ωB97X-D3(BJ) predicts that gaseous Si(OCH2)(OCH3)3 has a μ_tot of 0.92 D.
PBE0-D3(BJ) predicts that gaseous [Ba(OMe)2]2 has a molecular dipole of 8.85 D, an ε_HOMO of -5.55 eV, a computed HOMO-LUMO separation of 4.49 eV, a ZPE of 420.2 kJ/mol, a standard molar entropy at 298 K of 630 J/(mol K) and a strongest infrared absorption peak, harmonic wavenumber of 1171 cm-1.
PBE0-D3(BJ) gives gaseous Cu(hfac)2(NHMe2) (hfac: hexafluoroacetylacetonato) a molecular dipole of 5.48 D, an ε_HOMO of -7.48 eV, a computed HOMO-LUMO separation of 4.55 eV, a ZPE of 606.9 kJ/mol, a standard molar entropy at 298 K of 828 J/(mol K) and a strongest infrared absorption peak, harmonic wavenumber of 1240 cm-1.
scalar-relativistic r2SCAN gives a neutral Kr atom interacting with a neutral Te atom in vacuum (lowest state identified, negative values mean the tellurium end is negative) a dipole moment μ at an interatomic distance of 1.3 Å of -4.10 D, a dipole moment μ at an interatomic distance of 1.4 Å of -4.13 D, a dipole moment μ at an interatomic distance of 1.5 Å of -4.11 D, a dipole moment μ at an interatomic distance of 1.6 Å of -4.07 D, a dipole moment μ at an interatomic distance of 1.8 Å of -3.94 D and a dipole moment μ at an interatomic distance of 2 Å of -3.74 D.
scalar-relativistic r2SCAN predicts that a neutral As atom interacting with a neutral Lu atom in vacuum (lowest state identified, negative values mean the lutetium end is negative) has a dipole moment μ at an interatomic distance of 1.4 Å of -0.26 D, a dipole moment μ at an interatomic distance of 1.5 Å of -0.03 D, a dipole moment μ at an interatomic distance of 1.6 Å of 0.95 D, a dipole moment μ at an interatomic distance of 1.8 Å of 2.87 D, a dipole moment μ at an interatomic distance of 2 Å of 4.64 D and a dipole moment μ at an interatomic distance of 2.2 Å of 5.80 D.
ωB97M-V without VV10//ωB97X-D3(BJ) predicts that gaseous MnCl3 (name: manganese trichloride) has a μ_tot of 0.60 D.
ωB97M-V without VV10//ωB97X-D3(BJ) predicts that gaseous TiOCl (name: chlorooxotitanium) has a μ_tot of 4.46 D.
ωB97M-V without VV10//ωB97X-D3(BJ) predicts that gaseous Ti(OMe)4 (name: tetramethoxotitanium) has a μ_tot of 0.03 D.
scalar-relativistic r2SCAN predicts that a neutral B atom interacting with a neutral Mo atom in vacuum (lowest state identified, negative values mean the molybdenum end is negative) has a dipole moment μ at an interatomic distance of 0.125 Å of 1.11 D, a dipole moment μ at an interatomic distance of 0.15 Å of 1.03 D, a dipole moment μ at an interatomic distance of 0.2 Å of 1.03 D, a dipole moment μ at an interatomic distance of 0.25 Å of 1.08 D, a dipole moment μ at an interatomic distance of 0.3 Å of 1.26 D and a dipole moment μ at an interatomic distance of 0.35 Å of 1.26 D.
scalar-relativistic r2SCAN gives a neutral Cl atom interacting with a neutral Hf atom in vacuum (lowest state identified, negative values mean the hafnium end is negative) a dipole moment μ at an interatomic distance of 0.7 Å of -1.10 D, a dipole moment μ at an interatomic distance of 0.8 Å of -0.43 D, a dipole moment μ at an interatomic distance of 0.9 Å of 0.44 D, a dipole moment μ at an interatomic distance of 1 Å of 0.38 D, a dipole moment μ at an interatomic distance of 1.1 Å of -1.62 D and a dipole moment μ at an interatomic distance of 1.2 Å of -1.01 D.
ωB97M-V without VV10//ωB97X-D3(BJ) predicts that gaseous AlCl2(OCH2CF3) (name: dichloro(2,2,2-trifluoroethoxo)aluminium) has a μ_tot of 3.28 D.
ωB97M-V without VV10//ωB97X-D3(BJ) gives gaseous OsOCl2 (name: dichlorooxoosmium) a μ_tot of 0.17 D.
ωB97M-V without VV10//ωB97X-D3(BJ) gives gaseous WF5(NHMe) (name: pentafluoro(methylamido)tungsten) a μ_tot of 4.76 D.
ωB97M-V without VV10//ωB97X-D3(BJ) gives gaseous Si(NEtMe)(OMe)3 (name: (ethylmethylamino)trimethoxysilane) a μ_tot of 0.87 D.
PBE0-D3(BJ) gives gaseous [Sn(OMe)2]2 a molecular dipole of 0.02 D, an ε_HOMO of -6.74 eV, a computed HOMO-LUMO separation of 5.22 eV, a ZPE of 436.8 kJ/mol, a standard molar entropy at 298 K of 562 J/(mol K) and a strongest infrared absorption peak, harmonic wavenumber of 1086 cm-1.
ωB97M-V without VV10//ωB97X-D3(BJ) predicts that gaseous GaH2 (name: gallium dihydride) has a μ_tot of 0.29 D.